First-principles data

amorphous InGaO_x (In/Ga = 2/1), O atom (bonded to 2 In and 1 Ga; 3.99 Å from the defect) at an O vacancy holding one H (charge +1; as H on metal; the missing O was bonded to 4 In; nearest metals In at 2.2 Å, In at 2.2 Å, In at 2.5 Å, In at 2.6 Å and Ga at 3.6 Å) by LAK on r2SCAN geometries (remark: such values missed their lab check; a learned potential made the glass) -> electric quadrupole coupling constant C_Q of the O-17 nucleus 5.36 MHz
amorphous InGaZnO_x (In/Ga/Zn molar ratio 2/1/2), O atom (bonded to 3 In and 1 Ga; 2.68 Å from the defect) at an O vacancy holding one H (charge +1; as H on metal; the missing O was bonded to 2 In and 1 Ga; nearest metals In at 2.0 Å, Ga at 2.0 Å, In at 2.1 Å, Ga at 3.2 Å and Zn at 3.6 Å) by r2SCAN (remark: such values missed their lab check; a learned potential made the glass; includes a lasting rearrangement of the glass) -> electric quadrupole coupling constant C_Q of the O-17 nucleus 2.44 MHz, EFG asymmetry parameter η 0.30
amorphous In-Ga oxide (In:Ga = 1:2), O atom (bonded to 1 In and 2 Ga at 1.85 to 2.45 Å), defect-free, quenched sample 8 by LAK on r2SCAN geometries (remark: such values missed their lab check; a learned potential made the glass) -> electric quadrupole coupling constant C_Q of the O-17 nucleus 4.15 MHz
a-In₂O₃, O atom (of a hydroxyl; neighbours In at 2.17 Å (which has 5 O), In at 2.33 Å (6 O), In at 2.43 Å (5 O); H at 0.995 Å; 1.0 Å from the defect) at interstitial H (charge -1; as a hydroxyl; nearest metals In at 2.5 Å, In at 2.6 Å, In at 2.8 Å, In at 2.8 Å and In at 3.0 Å) by HSE06 on r2SCAN geometries (remark: such values missed their lab check; a learned potential made the glass; it may ionize in a larger cell; metals trap two of the electrons, and in HSE06 such forms are almost never as stable as charge +1; includes a lasting rearrangement of the glass) -> electric quadrupole coupling constant C_Q of the O-17 nucleus -3.71 MHz, EFG asymmetry parameter η 0.74
amorphous In-Ga-Zn oxide (In:Ga:Zn = 1:1:4), O atom (bonded to 2 In and 2 Zn; 3.34 Å from the defect) at an O vacancy holding one H (charge +1; as H on metal; the missing O was bonded to 1 In and 3 Zn; nearest metals Zn at 1.8 Å, Zn at 1.8 Å, Zn at 2.0 Å, In at 2.4 Å and Ga at 3.6 Å) by r2SCAN (remark: such values missed their lab check; a learned potential made the glass) -> electric quadrupole coupling constant C_Q of the O-17 nucleus -1.76 MHz, EFG asymmetry parameter η 0.44
amorphous In-Ga-Zn oxide (In:Ga:Zn = 3:2:1), O atom (bonded to 1 In and 2 Ga at 1.86 to 2.24 Å), defect-free, quenched sample 5 by LAK on r2SCAN geometries (remark: such values missed their lab check; a learned potential made the glass) -> electric quadrupole coupling constant C_Q of the O-17 nucleus 5.13 MHz
amorphous InGaZnO_x (In/Ga/Zn molar ratio 4/2/3), O atom (bonded to 2 In and 2 Zn; 2.62 Å from the defect) at an O vacancy with one H 3.5 Å away (charge -1; as H on metal; the missing O was bonded to 3 In and 1 Zn; the metals nearest to the vacant site are In at 1.9 Å, In at 2.2 Å, In at 2.2 Å, In at 2.4 Å and Zn at 2.9 Å) by LAK on r2SCAN geometries (remark: such values missed their lab check; a learned potential made the glass; it may ionize in a larger cell; metals trap two of the electrons, and in HSE06 such forms are almost never as stable as charge +1) -> electric quadrupole coupling constant C_Q of the O-17 nucleus 2.69 MHz
amorphous InZnO_x (In/Zn = 1/3), O atom (bonded to 1 In and 3 Zn; 2.17 Å from the defect) at an O vacancy holding one H (charge +1; as H on metal; the missing O was bonded to 1 In and 3 Zn; nearest metals In at 1.8 Å, Zn at 2.1 Å, Zn at 2.2 Å, Zn at 2.2 Å and In at 3.3 Å) by HSE06 on r2SCAN geometries (remark: such values missed their lab check; a learned potential made the glass) -> electric quadrupole coupling constant C_Q of the O-17 nucleus -2.02 MHz
amorphous InZnO_x (In/Zn = 1/5), O atom (bonded to 1 In and 3 Zn; 3.64 Å from the defect) at an O vacancy (charge +2; the missing O was bonded to 4 Zn; nearest metals Zn at 2.1 Å, Zn at 2.4 Å, Zn at 2.5 Å, Zn at 3.1 Å and Zn at 3.2 Å) by r2SCAN (remark: such values missed their lab check; a learned potential made the glass; includes a lasting rearrangement of the glass) -> electric quadrupole coupling constant C_Q of the O-17 nucleus -2.47 MHz, EFG asymmetry parameter η 0.28
amorphous InGaO_x (In/Ga = 1/5), O atom (bonded to 3 Ga; 3.98 Å from the defect) at interstitial H (charge -1; as a hydroxyl; nearest metals Ga at 2.5 Å, Ga at 2.5 Å, Ga at 2.6 Å, Ga at 2.6 Å and Ga at 3.0 Å) by LAK on r2SCAN geometries (remark: such values missed their lab check; a learned potential made the glass; metals trap two of the electrons, and in HSE06 such forms are almost never as stable as charge +1) -> electric quadrupole coupling constant C_Q of the O-17 nucleus 3.94 MHz
amorphous InGaO_x (In/Ga = 3/1), O atom (bonded to 4 In at 2.13 to 2.24 Å), defect-free, quenched sample 7 by LAK on r2SCAN geometries (remark: such values missed their lab check; a learned potential made the glass) -> electric quadrupole coupling constant C_Q of the O-17 nucleus 2.58 MHz
amorphous In-Ga-Zn oxide (In:Ga:Zn = 5:1:3), O atom (bonded to 1 Ga and 2 Zn; 2.87 Å from the defect) at interstitial H (charge -1; as a hydroxyl; nearest metals Zn at 2.5 Å, Zn at 2.8 Å, In at 2.8 Å, In at 2.8 Å and Zn at 2.8 Å) by r2SCAN (remark: such values missed their lab check; a learned potential made the glass; it may ionize in a larger cell; metals trap two of the electrons, and in HSE06 such forms are almost never as stable as charge +1; includes a lasting rearrangement of the glass) -> electric quadrupole coupling constant C_Q of the O-17 nucleus 4.73 MHz, EFG asymmetry parameter η 0.23
amorphous GaZnO_x (Ga/Zn = 2/1), O atom (bonded to 2 Ga and 2 Zn at 1.87 to 2.37 Å), defect-free, quenched sample 8 by r2SCAN with semicore states (remark: such values missed their lab check; a learned potential made the glass) -> electric quadrupole coupling constant C_Q of the O-17 nucleus 4.04 MHz
underdense amorphous InGaZnO₄ of density 5.53 g/cm³, O atom (bonded to 1 Ga and 2 Zn; 3.21 Å from the defect) (the lower in coupling of 2 such) at two interstitial H from a split H2 (charge 0; as one H on metal and a hydroxyl; the metals nearest to either H are Zn at 1.7 Å, Zn at 1.7 Å, Zn at 2.3 Å, Ga at 2.4 Å and Ga at 2.6 Å) by r2SCAN (remark: such values missed their lab check; a learned potential made the glass) -> electric quadrupole coupling constant C_Q of the O-17 nucleus 3.52 MHz, EFG asymmetry parameter η 0.47
amorphous Ga-Zn oxide (Ga:Zn = 5:1), O atom (neighbours Ga at 1.84 Å (which has 4 O), Ga at 1.94 Å (3 O), Ga at 1.98 Å (3 O); 2.49 Å from the defect) at an O vacancy with one H 2.0 Å away (charge -1; as H on metal; the missing O was bonded to 3 Ga; the metals nearest to the vacant site are Ga at 1.2 Å, Ga at 1.5 Å, Ga at 2.9 Å, Ga at 3.3 Å and Ga at 3.5 Å) by LAK on r2SCAN geometries (remark: such values missed their lab check; a learned potential made the glass; metals trap two of the electrons; includes a lasting rearrangement of the glass) -> electric quadrupole coupling constant C_Q of the O-17 nucleus 5.55 MHz, EFG asymmetry parameter η 0.46
amorphous InGaZnO_x (In/Ga/Zn molar ratio 5/1/6), O atom (bonded to 2 In and 1 Ga; 3.77 Å from the defect) at an O vacancy with one H 2.6 Å away (charge -1; as H on metal; the missing O was bonded to 2 In and 2 Zn; the metals nearest to the vacant site are In at 1.6 Å, In at 1.9 Å, Zn at 2.6 Å, Zn at 2.7 Å and Zn at 2.9 Å) by HSE06 on r2SCAN geometries (remark: such values missed their lab check; a learned potential made the glass; it may ionize in a larger cell; metals trap two of the electrons, and in HSE06 such forms are almost never as stable as charge +1) -> electric quadrupole coupling constant C_Q of the O-17 nucleus -5.76 MHz